compound; space group; case; functional; volume per atom [Å^3/atom]
ordered Zr₀.₅Ti₀.₅Si; Pmn2₁; biaxial ε_∥ = -3%, (001) plane; PET-OMAD-S (machine-learned potential); 15.2